Simulation summary

With DFT (r2SCAN), we obtain for GaAl2Sb2As (Imm2) an orientationally averaged effective hole mass (harmonic average) of 0.166 m₀.
Calculations on SrSnF4 (R-3m) with DFT-PBE yield an orientationally averaged effective hole mass (harmonic average) of 3.198 m₀.
Calculations on Zn4Se2STe (Pm) (-0.75% biaxial strain in the (010) plane) with PBE+D4 yield an orientationally averaged effective hole mass (harmonic average) of 0.249 m₀.
Calculations on Al5InGa2Sb2As6 (Pm) (-2% uniaxial strain along [010]) with DFT-PBEsol yield an orientationally averaged effective hole mass (harmonic average) of 0.276 m₀, a strain energy of 3.081 meV per atom and a uniaxial stress σ (positive in tension) of -1.945 GPa.
With DFT (r2SCAN), we obtain for Ba3ZrTi2O9 (Pmm2) (under uniaxial strain of -2% in the [001] direction) (remark: doubtful) an orientationally averaged effective hole mass (harmonic average) of 1.315 m₀.
With LDA+SOC, we obtain for cubic NaTaO3 (Pm-3m) (at 8 GPa) (remark: doubtful) an orientationally averaged effective hole mass (harmonic average) of 1.563 m₀.
With DFT-PBEsol, we obtain for GaSc2Al3N6 (Amm2) an orientationally averaged effective hole mass (harmonic average) of 0.456 m₀.
Calculations on PbMg3S4 (R3m) (P = 1 GPa) with BLYP (remark: doubtful) yield an orientationally averaged effective hole mass (harmonic average) of 2.305 m₀.
Calculations on In3BP4 (P-43m) (at 0.5 GPa) with GLLB-SC yield an orientationally averaged effective hole mass (harmonic average) of 0.503 m₀.
Calculations on NaLiNb2O6 (R3) (+1.6% biaxial strain in the (11-20) plane, other dimensions held) with revPBE (remark: doubtful) yield an orientationally averaged effective hole mass (harmonic average) of 2.946 m₀.
Calculations on ordered WSe1.75Te0.25 (P3m1) (-3% (0001) biaxial strain) with PBE+D3(BJ) yield an orientationally averaged effective hole mass (harmonic average) of 0.818 m₀, a strain energy of 27.84 meV per atom and a ⟨σ_∥⟩ (tension positive) of -7.624 GPa.
Calculations on Ba2CaWS6 (I4/m) with rSCAN yield an orientationally averaged effective hole mass (harmonic average) of 0.394 m₀.
With DFT (r2SCAN), we obtain for InGa5P6 (Cm) an orientationally averaged effective hole mass (harmonic average) of 0.222 m₀.
With DFT (r2SCAN), we obtain for Al3InN4 (Cm) (+1.5% uniaxial strain along [010], other dimensions held) (remark: doubtful) an orientationally averaged effective hole mass (harmonic average) of 1.193 m₀.
Calculations on ordered Sn0.25Ge0.25Si0.5O2 (Cmmm) (+1.6% (001) biaxial strain, out-of-plane dimension fixed) with optB88-vdW yield an orientationally averaged effective hole mass (harmonic average) of 1.490 m₀.
With SCAN, we obtain for YSc2N3 (P21/m) an orientationally averaged effective hole mass (harmonic average) of 0.362 m₀.
With r2SCAN+D3(BJ), we obtain for GaB3N3P (P3m1) an orientationally averaged effective hole mass (harmonic average) of 0.556 m₀.
With DFT-PBE, we obtain for KYS2 (R-3m) an orientationally averaged effective hole mass (harmonic average) of 0.578 m₀.
With rev-vdW-DF2, we obtain for h-boron nitride (under uniaxial strain of -1% in the [11-20] direction) (remark: doubtful) an orientationally averaged effective hole mass (harmonic average) of 0.935 m₀.
Calculations on SrSc2HfO6 (R32) with DFT-PBE yield an orientationally averaged effective hole mass (harmonic average) of 0.843 m₀.
Calculations on ordered Sn0.5Si0.5O2 (C2) with DFT-PBE (remark: doubtful) yield an orientationally averaged effective hole mass (harmonic average) of 5.990 m₀.
Calculations on ordered Ge0.25Si0.75O2 (P2/m) with optB88-vdW yield an orientationally averaged effective hole mass (harmonic average) of 1.352 m₀.
With PBEsol+D3, we obtain for BaZnNF (P4/nmm) an orientationally averaged effective hole mass (harmonic average) of 0.818 m₀.
Calculations on NiZnTi2O6 (R3) with DFT-PBEsol (remark: doubtful) yield an orientationally averaged effective hole mass (harmonic average) of 2.186 m₀.
With DFT (LDA), we obtain for a sheet of HfZrSe4 (+1% uniaxial strain along a shortest lattice vector) (remark: doubtful: the gap is so narrow that the bands may be inverted) an orientationally averaged effective hole mass (harmonic average) of 0.150 m₀.
Calculations on ordered W0.25Mo0.75S2 (Pmm2) (+2% (010) biaxial strain) with DFT (LDA) yield an orientationally averaged effective hole mass (harmonic average) of 0.667 m₀.
Calculations on a sheet of ordered In0.375Ga0.625Se (in-plane strain: +2%, biaxial) with DFT-PBE yield an orientationally averaged effective hole mass (harmonic average) of 2.960 m₀, a strain energy of 6.029 meV per atom and an avg. in-plane σ_2D (tension > 0) of 1.367 N/m.
Experimentally, unstrained ZnS (phase not stated) has a hole mass of 0.57 m_e (average weighted mass). Calculations on 4H-zinc sulphide (P63mc) (-1.5% (0001) biaxial strain) with DFT (r2SCAN) yield an orientationally averaged effective hole mass (harmonic average) of 0.477 m₀, a strain energy of 4.590 meV per atom and a ⟨σ_∥⟩ (tension positive) of -2.475 GPa.
As measured, unstrained TiO2 (anatase, I41/amd) has a hole mass of 0.8 m_e (298 K). Calculations on anatase (titanium dioxide) (-1.6% (100) biaxial strain) with LDA+U yield an orientationally averaged effective hole mass (harmonic average) of 1.429 m₀.
With vdW-DF-C09, we obtain for ordered SnS0.5Se0.5 (Pmn21) (under uniaxial strain of +1% in the [001] direction, other dimensions fixed) an orientationally averaged effective hole mass (harmonic average) of 0.268 m₀.
With DFT-PBE, we obtain for ordered CdW0.5Mo0.5O4 (P2) (remark: doubtful) an orientationally averaged effective hole mass (harmonic average) of 1.898 m₀.
With DFT-PBE, we obtain for Zn6S5Se (P3m1) (-3% biaxial strain in the (0001) plane, other dimensions held) an orientationally averaged effective hole mass (harmonic average) of 0.417 m₀.